Simulation summary

r2SCAN gives an O atom (bonded to 3 In; 2.85 Å from the defect) at interstitial H (charge -1; as H on metal; nearest metals Ga at 1.6 Å, In at 2.2 Å, Zn at 3.5 Å, Zn at 3.8 Å and In at 4.0 Å) in low-density amorphous InGaZnO₄ (4.75 g/cm³) (remark: such values missed their lab check; a learned potential made the glass; usually not the lowest form at this charge) a ¹⁷O NMR quadrupolar coupling parameter C_Q of 3.53 MHz and an electric field gradient asymmetry parameter of 0.49.